DFT-r2SCAN predicts that interstitial F segregated to the (114)[1-10] STGB of C11b-structured MoSi2 (one solute atom per 0.81 nm²) (remark: not checked against measurements; the host has moments that may be an artifact; the fracture surfaces are metastable) has a Δ(2γ_int) per solute atom in the Rice-Wang model, solute in the as-cleaved position (negative = embrittling) of -2.73 eV, a solute-induced change in work of separation, without solute migration to a more stable surface site of -0.54 J m-2 and an EFS^seg (interstitial site in bulk MoSi2, solute unmoved by the cleavage, negative = binding) of -6.16 eV. DFT-r2SCAN predicts that Sn at the Mo(110)/TiN(001) coincidence interface (one solute atom per 0.84 nm², matched at 12:10 surface cells, rotated by 26.2°, TiN strained by -1.9% and -4.1%) (remark: this method missed its lab check; an idealized interface, with no sites tried inside the TiN; the fracture surfaces are metastable) has a ΔW_sep per solute atom (Rice-Wang), solute on the Mo fracture surface, negative for embrittlement of -2.19 eV and a change in work of separation per unit area (solute on the Mo fracture surface) of -0.42 J m-2. DFT-PBEsol predicts that Al substituting for Ti at the coincidence interface of C54 TiSi2(001) with Ru(0001) (one solute atom per 0.79 nm², matched at 1:3 surface cells, rotated by 29.9°, Ru strained by 2% and 1.4%, with a the shortest axis and c the longest) (remark: the same calculation in r2SCAN missed its lab check; an idealized interface, with no sites tried inside the Ru; the conductor would break within itself first) has an effect of solute on work of separation, per solute atom, Rice-Wang (positive = cohesion-enhancing, negative = embrittling), TiSi2-side fracture surface carrying the solute of -0.34 eV. RPBE gives substitutional Mn on Al sites at the RuAl(110)/TiN(111) interface (Ti-terminated TiN) (one solute atom per 1.64 nm², matched at 13:21 surface cells, rotated by 11.3°, TiN strained by 1.7% and -1.2%) (remark: the same calculation in r2SCAN missed its lab check; an idealized interface, with no sites tried inside the TiN; the conductor would break within itself first) an effect of solute on work of separation, per solute atom, Rice-Wang (positive = cohesion-enhancing, negative = embrittling), RuAl-side fracture surface carrying the solute of -0.05 eV. DFT-PBEsol gives Cu at the coincidence interface of Ru(0001) with Si-terminated 3C-SiC(111) (one solute atom per 0.76 nm², matched at 4:3 surface cells, rotated by 30°, SiC strained by 1.4% and 1.4%) (remark: the same calculation in r2SCAN missed its lab check; an idealized interface, with no sites tried inside the SiC; includes a transfer of charge that parted faces wouldn't have) an effect of solute on work of separation, per solute atom, Rice-Wang (positive = cohesion-enhancing, negative = embrittling), SiC-side fracture surface carrying the solute of -0.06 eV. DFT-PBEsol gives carbon interstitial at the coincident-site interface joining the tetragonal polymorph of MoSi2(110) to the Ti-terminated TiN(111) face (one solute atom per 0.71 nm², matched at 4:9 surface cells, rotated by 0.1°, TiN strained by 0.9% and 0.6%) (remark: the same calculation in r2SCAN missed its lab check; an idealized interface, with no sites tried inside the TiN; the conductor would break within itself first) an effect of solute on work of separation, per solute atom, Rice-Wang (positive = cohesion-enhancing, negative = embrittling), TiN-side fracture surface carrying the solute of -0.61 eV. RPBE predicts that O at the Σ13 (510)[001] symmetric tilt grain boundary in bcc Mo (one solute atom per 0.76 nm²) (remark: only its sign in r2SCAN was checked against measurements) has a Δ(2γ_int) per solute atom in the Rice-Wang model, solute in the as-cleaved position (negative = embrittling) of -1.33 eV. DFT-r2SCAN gives Mn substituting for Si at the coincidence interface of C54 TiSi2(001) with Si-terminated 3C-SiC(111) (one solute atom per 0.59 nm², matched at 3:7 surface cells, rotated by 10.7°, SiC strained by 1.6% and 1%, with a the shortest axis and c the longest) (remark: this method missed its lab check; an idealized interface, with no sites tried inside the SiC; includes a transfer of charge that parted faces wouldn't have) an effect of solute on work of separation, per solute atom, Rice-Wang (positive = cohesion-enhancing, negative = embrittling), SiC-side fracture surface carrying the solute of 1.24 eV and a change in Griffith work of interfacial separation due to the solute, per unit area, solute on the SiC free surface after cleavage of 0.34 J m-2. DFT-r2SCAN gives interstitial B at the Σ11 (113)[1-10] symmetric tilt grain boundary in L12 Al3Sc (one solute atom per 1.11 nm²) (remark: not checked against measurements) a Δ(2γ_int) per solute atom in the Rice-Wang model, solute in the as-cleaved position (negative = embrittling) of 0.32 eV, a solute-induced change in work of separation, without solute migration to a more stable surface site of 0.05 J m-2 and an EFS^seg (interstitial site in bulk Al3Sc, solute unmoved by the cleavage, negative = binding) of -1.20 eV. RPBE gives Cu substitution for Si at the Σ11 (113)[1-10] symmetric tilt GB in fluorite CoSi2 (one solute atom per 0.94 nm²) (remark: not checked against measurements; the fracture surfaces are metastable) an effect of solute on work of separation, per solute atom, Rice-Wang (positive = cohesion-enhancing, negative = embrittling), ground-state solute site on either fracture surface of -0.28 eV. RPBE gives C substituting for Si at the coincidence interface of Si-terminated CoSi2(111) with β-Si3N4(0001) (one solute atom per 0.49 nm², matched at 4:1 surface cells, rotated by 0°, Si3N4 strained by -1.2% and -1.2%) (remark: the same calculation in r2SCAN missed its lab check; an idealized interface, with no sites tried inside the Si3N4; the fracture surfaces are metastable) an effect of solute on work of separation, per solute atom, Rice-Wang (positive = cohesion-enhancing, negative = embrittling), CoSi2-side fracture surface carrying the solute of 0.11 eV. RPBE gives S occupying Al sites at the coincidence-lattice interface of NiAl(110) against Si-terminated SiC(111) of the 3C polytype (one solute atom per 1.16 nm², matched at 10:14 surface cells, rotated by 10.9°, SiC strained by 1.4% and -0.6%) (remark: the same calculation in r2SCAN missed its lab check; an idealized interface, with no sites tried inside the SiC; includes a transfer of charge that parted faces wouldn't have) an effect of solute on work of separation, per solute atom, Rice-Wang (positive = cohesion-enhancing, negative = embrittling), SiC-side fracture surface carrying the solute of -1.12 eV.